Q: What does SCAN give for ordered HfSi0.75Ge0.25 (space group No. 10) (remark: doubtful: it includes the strain energy of another functional's geometry)?
A: The ΔH_f is -0.46 eV atom⁻¹.